vapor-phase SiF2(SH) splitting into neutral SiF2 and SH fragments was studied in r²SCAN-D4//ωB97X-D3(BJ) (remark: not checked against measurements), where its bond dissociation energy at 0 K equals 2.07 eV. An isolated 2.94 nm thick (100) slab of Pt (Fm-3m) (conduction along [011] at 300 K, 15 atomic planes thick) was studied in PBEsol (remark: not checked against measurements), where its ballistic conductance per width equals 64.9 G₀/nm, its ballistic conductance per cross-sectional area equals 1.71 ×10¹⁵ S/m², its ratio to the bulk's ballistic conductance per area equals 0.801 and its ratio to the bulk's conductivity (at the same constant relaxation time) equals 0.613. Within r²SCAN+rVV10, Hf0.5Zr0.5O2:Ba (Pca2₁, 3.12% cation-site substitution, 1.56% of O sites vacant for charge balance) ((111) layer strained biaxially by -3%, random alloy modelled by a single Zr16Hf15BaO63 SQS, no domain walls, long axis as 1 and polarization direction as 3, fluorite taken as the nonpolar reference) (remark: not checked against measurements) is found to have a piezoelectric constant d33,f of a clamped film (along its normal) of -4.70 pm/V. Within HSE06 on r²SCAN geometries, an O atom (bonded to 2 In and 1 Ga at 1.86 to 2.18 Å) in amorphous 2:1:1 indium-gallium-zinc oxide (defect-free quenched configuration #3) (remark: such values missed their lab check; a learned potential made the glass) is found to have a quadrupole coupling C_Q of ¹⁷O of -4.86 MHz. gaseous O2CH⁻ (singlet, anion of: the neutral radical of the formato ligand) was studied in ωB97X-D3(BJ), where its harmonic wavenumber (mode 1 of 6 in ascending order) equals 752 cm-1, its harmonic wavenumber (mode 2 of 6 in ascending order) equals 1064 cm-1, its harmonic wavenumber (mode 3 of 6 in ascending order) equals 1371 cm-1, its harmonic wavenumber (mode 4 of 6 in ascending order) equals 1386 cm-1, its harmonic wavenumber (mode 5 of 6 in ascending order) equals 1687 cm-1 and its harmonic wavenumber (mode 6 of 6 in ascending order) equals 2642 cm-1. Within rev-vdW-DF2//r²SCAN+rVV10, the reaction Hf* + 4 Cl* + pyridine(g) → Hf vacancy + HfCl4(py)(g) (py = pyridine) at a top Hf atom (originally bonded to 4 O and 3 Cl) on surface-chlorinated monoclinic HfO2(-111) (Cl coverage: 9.2 atoms/nm²) (cell area 1.31 nm²) (remark: not checked against measurements; includes the strain of a crowded layer; may include a rearrangement of the surface) is found to have an overall reaction energy per atom removed of -0.14 eV. Within r2SCAN, zinc blende ZnO with Na on 4.17% of the cation sites and Sc on 4.17% of the cation sites (stress-free, one quasi-random Zn44Na2Sc2O48 cell) (remark: the same calculation in HSE06 missed its lab check) is found to have a theoretical band gap (counting any defect levels) of 1.01 eV. initially bare AlN(10-10), after replacing 3.2 N per nm² by 3 Cl each (0.93 nm² cell) was studied in r²SCAN+rVV10, where its mean Bader charge before the modification (surface Al bonded to 2 Cl of the added atoms) equals 2.45 e, its mean Bader charge after the modification (surface Al bonded to 2 Cl of the added atoms) equals 2.49 e, its mean length of the intact back bonds to N before the modification (surface Al bonded to 2 Cl of the added atoms) equals 1.843 Å and its mean length of the intact back bonds to N after the modification (surface Al bonded to 2 Cl of the added atoms) equals 1.943 Å. the Al_Ni substitutional defect 3.8 Å beneath the Ni-terminated (100) surface of δ-Ni2Si (indexed with b < a < c, Al off-site after relaxation) was studied in rev-vdW-DF2 (remark: a host atom moved far off its site), where its height of Al above the clean surface's top atoms equals -1.75 Å, its displacement of Al from the lattice site equals 2.06 Å, its distance from Al to the nearest Ni equals 2.33 Å, its distance from Al to the nearest Si equals 2.48 Å, its Bader charge of Al equals 1.90 e and its largest displacement of a host atom equals 1.35 Å. wurtzite Ga0.75Sc0.25N with La on 2.08% of the cation sites (stress-free, one quasi-random Ga35Sc12LaN48 cell, single domain) was studied in r²SCAN+rVV10 (remark: this method missed its lab check), where its piezoelectric constant d33 equals 9.5 pm/V, its piezoelectric constant d31 equals -3.9 pm/V, its piezoelectric constant d15 equals -4.2 pm/V and its piezoelectric constant d33,f of a clamped film (along c) equals 6.03 pm/V. wurtzite AlN co-doped with Zn (12.5% of cation sites) and Sn (12.5% of cation sites) (stress-free, Al36Zn6Sn6N48 SQS supercell, one configuration, monodomain) was studied in r²SCAN+rVV10 (remark: not checked against measurements), where its elastic constant C11 equals 356 GPa, its elastic constant C12 equals 134 GPa, its elastic constant C13 equals 105 GPa, its elastic constant C33 equals 344 GPa and its elastic constant C44 equals 99 GPa. Within r²SCAN+rVV10, bare Cu(100) following nitrogen adsorption, 11.8 × 10¹⁴ cm⁻² N added (cell area 1.01 nm²) (remark: from a provisional projection; the slab may be too thin) is found to have a mean N-Cu ICOHP (added N bonded to 5 Cu) of -3.16 eV and a mean N-Cu bond order ICOBI (added N bonded to 5 Cu) of 0.38. Within ωB97X-D3(BJ), gaseous SiH2(nPr)⁻ (singlet, anion of: dihydrido(propyl)silicon) is found to have a zero-point energy of 2.927 eV. Within transition-state theory on HSE06-D3(BJ) on r²SCAN+rVV10 geometries, a single N2 molecule on a suspended graphene membrane with one hydrogen-passivated pore (six atoms of one ring removed, 6 edge sites, one H per site) (remark: not checked against measurements; rough, by a factor of ten or more; no tunnelling) is found to have a log10 of the rate of crossing the barrier through the sheet in s⁻¹ (per opening, from the gas at 1 bar, 25 °C) of -29.3 and a log10 of the rate of crossing the barrier through the sheet in s⁻¹ (per opening, from the gas at 1 bar, 400 °C) of -10.0. CF2 on a Si(100)-(2×1) slab whose dimers each hold one OH and one H, with all OH on the same side of the row (non-dissociative adsorption, θ = 0.85 nm⁻²) was studied in r²SCAN+rVV10 (remark: at best metastable, as a reacted form is lower in r2SCAN+rVV10), where its deformation energy of the surface equals 0.05 eV, its deformation energy of the adsorbate equals 0.01 eV, its interaction energy of the deformed adsorbate and surface equals -0.51 eV, its nonlocal dispersion term of the adsorption energy equals -0.12 eV, its zero-point energy change on adsorption equals 0.05 eV and its highest harmonic wavenumber of the adsorbate equals 1247 cm-1. the gas-phase reaction SnH3(nPr) → SnH2 + C3H8 was studied in ωB97M-V//PBE0-D3(BJ) (remark: not checked against measurements), where its reaction enthalpy at 298 K equals 53.3 kJ/mol, its Gibbs energy of reaction at 298 K and 1 bar equals 10 kJ/mol, its Gibbs energy of reaction at 500 K and 1 bar equals -19 kJ/mol and its Gibbs energy of reaction at 700 K and 1 bar equals -48 kJ/mol. One H atom captured by the Al monovacancy in NiAl (Pm-3m) (2 Ni and 2 Al around H, a single Ni shifted from its regular site to one normally occupied by Al, counting the energy to form the vacancy, H2 gas as the H source, removed Al placed in a pure Al reservoir) was studied in RPBE on rescaled r²SCAN geometries (remark: not checked against measurements), where its solution energy (without zero-point energy) equals 2.27 eV and its solution energy (with zero-point energy from r2SCAN) equals 2.35 eV. The Nb_Sn-In_Sn associate in rutile SnO2 (P4_2/mnm) (in the q = 0 charge state) was studied in r2SCAN, where its Bader charge of O (mean over 2 atoms 1.4 Å from the defect's centre) equals -1.21 e, its Bader charge of O (mean over 4 atoms 2.6 Å from the defect's centre) equals -1.27 e, its Bader charge of O (mean over 2 atoms 3.4 Å from the defect's centre) equals -1.27 e, its Bader charge of O (mean over 2 atoms 3.5 Å from the defect's centre) equals -1.29 e, its Bader charge of O (mean over 2 atoms 3.9 Å from the defect's centre) equals -1.29 e and its Bader charge of Sn (mean over 2 atoms 4.8 Å from the defect's centre) equals 2.58 e. Within ωB97X-D3(BJ), gaseous RuO2Cl2⁻ (doublet, anion of: dichlorodioxoruthenium) is found to have a zero-point energy of 0.207 eV, a lowest harmonic wavenumber of 66 cm-1 and a highest harmonic wavenumber of 989 cm-1. Within ωB97M-V//ωB97X-D3(BJ), the gas-phase dissociation MoCp2H2⁻ → MoCp2H⁻ + H (remark: not checked against measurements; the ion is at best metastable) is found to have a dissociation energy at 0 K of 1.67 eV. the aqueous cleavage of the Sn-O bond of Sn(OH)3-OZn(OH)(H2O)2 (a cluster model of an oxide of In, Ga, Zn or Sn, such as IGZO or ITO) by HCl (1 M pre-complexed etchant, +3 explicit H2O, new metal-ligand bond forms first) was studied in ωB97M-V/SMD//B3LYP-D4 (remark: this method missed its lab check; the change with temperature is unreliable; the metal has fewer neighbors than in many solids, so may react far more easily than its film; the metal may hold too few waters; ωB97M-V's barriers on metals are below measured ones; forms with a further bridge, which can be much lower, were left out), where its Gibbs energy barrier at 80 °C (largest rise from the reactants or any minimum reached first) equals 63.9 kJ/mol and its log10 of the Eyring rate per bond in s⁻¹ (80 °C, 1 mol/L of preassociated etchant) equals 3.4. Within HSE06, missing O atom near the interface of amorphous Al2O3 with amorphous In3GaZn2O8 (6.7 Å into the amorphous In3GaZn2O8 from interface 2, total charge +2, reaction: H in the O vacancy + H on a nearby anion → the vacancy + H2) (remark: one path at one site in one model; an end point may not be fully relaxed; not checked against measurements) is found to have a forward barrier of 0.38 eV. Si(nPr)Cl3 adsorbed on Ru(0001), with a quarter layer of O in hcp hollows (2×2) (non-dissociative adsorption, θ = 0.99 nm⁻²) was studied in vdW-DF2 (remark: not checked against measurements; at best metastable, as a reacted form is lower in r2SCAN+rVV10), where its adsorption energy (negative if bound) equals -0.70 eV. Within r2SCAN, an O atom (bonded to 1 Ga and 2 Zn; 3.36 Å from the defect) at an O vacancy holding one H (charge -1; as H on metal; the missing O was bonded to 4 Zn; nearest metals Zn at 1.6 Å, Zn at 1.8 Å, Zn at 1.9 Å, Zn at 2.1 Å and Zn at 2.9 Å) in a-GaZnO (Ga:Zn = 1:2) (remark: not checked against measurements; a learned potential made the glass; it may ionize in a larger cell; metals trap two of the electrons, and in HSE06 such forms are almost never as stable as charge +1; without the cell's charged background, about 0.2 eV higher per unit of positive charge; with the core hole its sign may differ) is found to have an initial-state O 1s binding-energy shift (relative to its element's mean in the defect-free film) of -0.29 eV and an initial-state O 1s binding-energy shift (relative to the same atom without the defect) of 0.20 eV. MoCl4 adsorbed on Mo(110) already carrying 5.3 Cl adatoms per square nanometre (A = 1.12 nm²) was studied in RPBE//rev-vdW-DF2 (remark: the same calculation in rev-vdW-DF2 missed its lab check on clean surfaces; the layer rearranges into a higher form than its reference, and a lower one may exist; it may split as it lands), where its adsorption energy (negative if bound) equals -1.64 eV. Within optB88-vdW//rev-vdW-DF2, the Ru adatom on O-precovered, Al-terminated RuAl(100) (14.0 O/nm²) (A = 1.07 nm²) (remark: the same calculation in rev-vdW-DF2 missed its lab check on clean surfaces; the surface itself rearranges; an adsorbed atom has sunk below the surface; an adsorbed state may be short-lived; the layer has a lower arrangement that the search missed; may include a further rebuilding of the surface) is found to have a formation energy (against Ru(s)) of 0.85 eV and a change in adsorption energy from the clean surface (positive if weaker) of -0.52 eV. Within r2SCAN, the point defect Se_Ge in Ge (total magnetic moment 0 μB for q = +2 and 1 μB for q = +1) (remark: such barriers missed their lab check, and real ones can be far lower) is found to have a Marcus capture barrier (electron capture at charge +2) of 1.90 eV, a classical capture barrier from the configuration-coordinate curves (hole capture at charge +1) of 0.01 eV and a Marcus capture barrier (hole capture at charge +1) of 0.01 eV. The V_O-Al_Ti associate in anatase TiO2 (I4_1/amd) (charge +2, spin 1/2, about C1 symmetry, nucleus: Ti with 6 O at 1.82 to 2.11 Å, 2.11 Å from the atom with the most spin) was studied in HSE06 (remark: the defect's images may have set the spin's place), where its net p spin on the atom (in its PAW sphere) equals -0.003 electrons and its net d spin on the atom (in its PAW sphere) equals -0.019 electrons. The point defect Ge_Sb in AlSb (best-case growth conditions for incorporation, μ_Ge = 0 eV and μ_Sb = -0.48 eV with the elemental standard states as zero) was studied in r²SCAN+rVV10 with HSE06 band edges (remark: not checked against measurements), where its formation energy with Fermi level at valence band top (charge -1) equals 0.97 eV and its formation energy with Fermi level in mid gap equals 0.09 eV. Within ωB97X-D3(BJ), the post-reaction complex of the ligand exchange RuCl4 + BH3 → RuHCl3 + BH2Cl in the gas phase (multiplicity = 1) is found to have a Ru-Cl distance (bond that the reaction breaks) of 3.44 Å, a Ru-Cl Mayer bond order (bond that the reaction breaks) of 0.06, a B-H distance (bond that the reaction breaks) of 1.56 Å, a B-H Mayer bond order (bond that the reaction breaks) of 0.29, a Ru-H distance (bond that the reaction forms) of 1.58 Å and a Ru-H Mayer bond order (bond that the reaction forms) of 0.67. Within r²SCAN-D4//ωB97X-D3(BJ), dissociative electron attachment to gas-phase RuOBr yielding RuBr⁻ + O (remark: not checked against measurements; a ground state's spin is unsure) is found to have a thermochemical threshold energy at 0 K of 3.62 eV. Within HSE06, the B_Si-Al_Si associate in alpha-quartz SiO2 (P3_221) (charge -1, spin 1/2, about C1 symmetry, nucleus: O with 1 B at 1.44 Å and 1 Si at 1.60 Å, 2.3 Å from the atom with the most spin) (remark: HSE06, which gave the structure, may spread the hole too far) is found to have a net p spin on the atom (in its PAW sphere) of 0.067 electrons.